First-principles data

the gas-phase protolysis Ir(MeCp)(chd) + CH3OH → Ir(CH3O)(chd) + MeCpH, MeCpH: 1-methylcyclopentadiene, chd: 1,3-cyclohexadiene by ωB97M-V//ωB97X-D3(BJ) -> Eckart-barrier tunneling enhancement factor at the highest saddle point at 100 °C 1, Eckart-barrier tunneling enhancement factor at the highest saddle point at 200 °C 1, Eckart-barrier tunneling enhancement factor at the highest saddle point at 300 °C 1, Eckart-barrier tunneling enhancement factor at the highest saddle point at 400 °C 1
titanium disilicide (TiSi<sub>2</sub>) [Fddd], isolated 2.34 nm thick (001) slab, cell axes a, b, c in order of increasing length, number of atomic layers: 11 by PBEsol on rescaled r2SCAN geometries (remark: this method missed its lab check on elements' work functions) -> work function Φ 3.68 eV
AlCl(ads) on Cu(111), 0.9 nm² surface supercell by optB88-vdW//rev-vdW-DF2 (remark: not checked against measurements; the surface itself rearranges; at best metastable in rev-vdW-DF2) -> average chemisorption or physisorption energy per adsorbate at 13.3 per nm², negative if bound -1.66 eV
hydroxylated (101) face of α-cristobalite (SiO<sub>2</sub>) bearing 4.9 Q³ silanols per nm², etch step (*O)3Ti(OH) + HCl(g) → (*O)3TiCl + H2O(g) (HCl replacing OH; Ti in place of the reacting Si atom), 1.63 nm² supercell by HSE06-D3(BJ)//r2SCAN+rVV10 with a CCSD(T) cluster correction (remark: not checked against measurements) -> adsorption energy E<sub>ads</sub> before reaction (negative = exothermic) -0.34 eV, overall reaction energy (isolated reactants to isolated products) -0.28 eV, final-state energy relative to the separated reactants (products still adsorbed) -0.86 eV, desorption energy of the gas-phase product 0.58 eV
interstitial F near the interface of amorphous HfO2 on amorphous InGa3Zn2O8, 0.1 Å into the amorphous HfO2 from interface 1, bonded to 1 Hf + 1 Zn at charge +1, bonded to 2 Hf + 1 Zn at charge -1, Fermi level at the VBM of amorphous InGa3Zn2O8, against F2 molecules by HISS (remark: one site in one model; not checked against measurements) -> ΔH<sub>f</sub> (q = +1) -2.92 eV, ΔH<sub>f</sub> (q = 0) -1.00 eV, ΔH<sub>f</sub> (q = -1) 0.84 eV
SiBr<sub>3</sub>Cl adsorbate on the Si termination of TiSi(210) (axis convention b < c < a) by RPBE//rev-vdW-DF2 (remark: the same calculation in rev-vdW-DF2 missed its lab check) -> binding energy to the surface (negative if bound) 0.19 eV, E<sub>f</sub> (vs. HCl(g), SiH<sub>4</sub>(g), HBr(g), H<sub>2</sub>(g)) -2.47 eV
m-hafnium oxide, Al–H complex (Al<sub>Hf</sub>–H<sub>i</sub>), net spin moment: 1 μB for charge +1, 0 μB for charge 0 by DFT-HSE06 (remark: the same atoms are lower as another defect; the host also self-traps holes; from an extrapolated curve; such barriers missed their lab check, and real ones can be far lower) -> classical hole-capture energy barrier from the crossing of the configuration-coordinate curves, initial charge 0 0.08 eV, Marcus activation energy for hole capture by the defect in charge state 0 0.09 eV
low-density amorphous InGaZnO<sub>4</sub> (5.53 g/cm³), In atom (neighbours O at 2.08, 2.09, 2.17, 2.18 and 2.23 Å; nearest metal Ga at 2.96 Å; 4.73 Å from the defect) at an O vacancy holding one H (charge 0; as H on metal; the missing O was bonded to 3 In and 1 Ga; nearest metals In at 1.9 Å, Zn at 2.1 Å, In at 2.3 Å, Ga at 3.0 Å and Ga at 3.5 Å) by LAK on r2SCAN geometries (remark: a learned potential made the glass; this form is never the stable one in HSE06) -> integrated s spin density within the atom's PAW sphere 0.004 electrons, p-orbital spin population in the atom's PAW sphere 0.001 electrons, d-projected spin population within the atomic PAW sphere 0.000 electrons
surface reaction BH<sub>2</sub>OH_ads → BHOH_ads + H_ads on single-crystal Ru(0001) by harmonic transition-state theory on RPBE//rev-vdW-DF2 -> reactive sticking coefficient at 300 °C (log10) 0.0
amorphous In-Ga-Zn-O (In:Ga:Zn = 3:1:2), O atom (bonded to 4 In at 2.02 to 2.39 Å), defect-free quenched configuration #3 by LAK on r2SCAN geometries (remark: such values missed their lab check; a learned potential made the glass) -> oxygen-17 quadrupolar coupling C_Q 1.76 MHz
one Al atom on free-standing monolayer 1H-TaS2 with O in place of one S of the upper face by rev-vdW-DF2 (remark: the same calculation in r2SCAN+rVV10 missed its lab check) -> depth of the deepest binding site below the free-atom energy (positive if bound) 3.66 eV, saddle-point energy for permeation relative to the free atom -0.75 eV, most favorable site energy measured from bulk aluminum -0.32 eV, transition-state energy for passing through the sheet, relative to bulk Al 2.60 eV, ΔE<sub>min</sub> (ref. adatom on pristine sheet) -0.23 eV, saddle-point energy for permeation through the sheet, relative to an adatom on the pristine sheet 2.68 eV
L12 Al3Sc(111) / 4 atomic planes of bcc W(110) / L12 Al3Sc(111) junction, bottom layer first, surface-cell ratio 3:12:3, strain ≤ 2.6%, close-packed directions parallel, both leads aligned by r2SCAN + Landauer transport (remark: this method missed its lab check on sharp joins of pure metals; an idealized interface) -> specific resistance 4.24 fΩ m², average electron reflection coefficient 70.0 %, area-normalised Landauer conductance, G/A 0.1654 ×10¹⁵ S/m²
C [Fd-3m], Ge on C's site, neutral, 1e20 defects/cm³ by r2SCAN + T-matrix and Boltzmann transport (remark: this method missed its lab check) -> average phonon-defect relaxation rate 1/τ at 4 THz, mass mismatch only 1.5 ns⁻¹, average phonon-defect relaxation rate 1/τ at 6 THz, mass mismatch only 13 ns⁻¹, average phonon-defect relaxation rate 1/τ at 8 THz, mass mismatch only 130 ns⁻¹, average phonon-defect relaxation rate 1/τ at 12 THz, mass mismatch only 240 ns⁻¹, average phonon-defect relaxation rate 1/τ at 16 THz, mass mismatch only 74 ns⁻¹, average phonon-defect relaxation rate 1/τ at 24 THz, mass mismatch only 75 ns⁻¹
aqueous reaction HF + H8O13Si8 (SMILES O[Si]12O[SiH]3O[SiH]4O[SiH]5O[SiH](O3)O[SiH](O[SiH](O5)O[SiH](O4)O1)O2) → H9FO13Si8 (SMILES O[SiH]1O[SiH]2O[SiH]3O[SiH](O1)O[SiH]1O[SiH](O3)O[SiH](O2)O[Si](O)(F)O1), 1 M undissociated species in pure water, implicit solvent only by r2SCAN-D4/SMD//B3LYP-D4 (remark: checked against only a few measurements; the continuum hydrates HF too weakly) -> Gibbs free energy change for the reaction at 25 °C -15.9 kJ/mol
first transition state in the aqueous cleavage of the Si-O bond of Si(OH)2F-OSi(OH)3 (a cluster model of SiO2) by two HF, 3 further explicit waters, etchant at 1 mol/L, its parts already together, associative path; at this point: Si-F forms and H transfer by ωB97M-V/SMD//B3LYP-D4 -> Wiberg bond index of the Si–O bond to the leaving group 0.70, q<sub>IAO</sub>(central Si) 1.99 e, IAO charge q(O) of the leaving atom -1.02 e, Wiberg bond index of the forming Si–F bond 0.19
indium nitride (InN), O replacing N (O<sub>N</sub>), charge state +1, free-carrier scattering neglected, defect concentration 1 × 10²⁰ cm⁻³ by r2SCAN + T-matrix and Boltzmann transport (remark: this method missed its lab check on dopants that give free carriers; the defect's scattering is probably a little low) -> average inverse relaxation time for phonon-defect scattering at 0.5 THz 0.0013 ns⁻¹, average inverse relaxation time for phonon-defect scattering at 1 THz 0.030 ns⁻¹, average inverse relaxation time for phonon-defect scattering at 1.5 THz 0.20 ns⁻¹, average inverse relaxation time for phonon-defect scattering at 2 THz 0.91 ns⁻¹, average inverse relaxation time for phonon-defect scattering at 3 THz 8.8 ns⁻¹, average inverse relaxation time for phonon-defect scattering at 4 THz 6.7 ns⁻¹
aluminum nitride (AlN), vacancy–vacancy complex (V<sub>Al</sub>–V<sub>N</sub>), charge +3, spin 3/2, about Cs symmetry, nucleus: N with 4 Al at 1.89 Å, 2.88 Å from the atom with the most spin, mean of 2 alike by PBEsol on HSE06 geometries (remark: a state with opposed spins is lower; the ground state is unsure) -> isotropic part of the nitrogen-14 hyperfine tensor 0.89 MHz, axial part b of the ¹⁴N hyperfine interaction (A∥ = a<sub>iso</sub> + 2b) 1.14 MHz, ¹⁴N nuclear quadrupole coupling constant 0.38 MHz, spin density integrated over the atom's Voronoi cell 0.064 electrons
CN on Mo(321) with 9.0 preadsorbed C atoms per nm², 1.11 nm² surface supercell by rev-vdW-DF2 (remark: the surface itself rearranges; the layer rearranges into a higher form than its reference, and a lower one may exist; the search may have missed a lower arrangement of the layer; may include a further rebuilding of the surface) -> adsorbate net charge from Bader charge analysis -1.09 e, adsorbate-induced work function change 0.26 eV, highest unscaled harmonic adsorbate frequency ω<sub>max</sub> 1512 cm⁻¹
Ru(CO)<sub>3</sub>(N<sub>2</sub>) → Ru(CO)<sub>2</sub>(N<sub>2</sub>) + CO (gas phase) by B2GP-PLYP-D3(BJ)//ωB97X-D3(BJ) (remark: not checked against measurements) -> 0 K bond dissociation energy 1.78 eV
Zr_Al substitutional defect at the 180° DW on (11-20) in wz-AlN, one defect of charge +1 per 107 Å² of armchair inversion boundary by HSE06 on r2SCAN+rVV10 geometries (remark: not checked against measurements; uncorrected for its images' field, which can attract the wall) -> defect–domain-wall binding energy (positive = attractive) 0.052 eV, magnitude of ΔE between the domains on either side of the wall 0.000 eV
amorphous In-Ga-Zn-O (In:Ga:Zn = 4:1:1), In atom (bonded to 5 O; to 6 O without the defect; 2.43 Å from the defect) at an O vacancy holding one H (charge +1; as H on metal; the missing O was bonded to 3 In and 1 Zn; nearest metals In at 2.0 Å, In at 2.2 Å, Zn at 2.3 Å, In at 2.4 Å and Zn at 3.2 Å) by DFT-r2SCAN (remark: not checked against measurements; a learned potential made the glass; without the cell's charged background, about 0.2 eV higher per unit of positive charge; with the core hole its sign may differ) -> initial-state chemical shift of the In 1s binding energy from its mean in the defect-free film 0.14 eV, defect-induced initial-state shift in the In 1s binding energy of the same atom 0.31 eV
β-Si3N4(0001) with 6.0 Si-H and 6.0 NH per nm², band of the bend of SiH bonded to three N (the lower in wavenumber of 2 such; 15 modes per cell), 1.5 nm² supercell by rev-vdW-DF2 (remark: not checked against measurements) -> IR intensity per cell from the dynamic dipole normal to the surface 62 km/mol
transition state (TS) of the reaction SiCl<sub>3</sub>(CH<sub>2</sub>CH<sub>2</sub>CH<sub>3</sub>)(g) + Si(OH)<sub>2</sub>(OSiH<sub>3</sub>)<sub>2</sub>(g) → Si(OH)(OSiH<sub>3</sub>)<sub>2</sub>(OSiCl<sub>2</sub>(CH<sub>2</sub>CH<sub>2</sub>CH<sub>3</sub>))(g) + HCl(g), singlet path; second reactant: a molecular model of a geminal silanol; surface modeled: silica by ωB97X-D3(BJ) -> abs(ν<sub>imag</sub>) 197 cm⁻¹, total Hirshfeld charge of the reactant 1 fragment -0.12 e
MoOCl<sub>4</sub> on clean β-Mo<sub>2</sub>N(001), coverage 0.69 × 10¹⁴ cm⁻², molecular state by vdW-DF2 (remark: the same calculation in r2SCAN+rVV10 missed its lab check; the surface is metastable, as it has a lower form) -> ΔE<sub>ads</sub> (negative means binding) -5.08 eV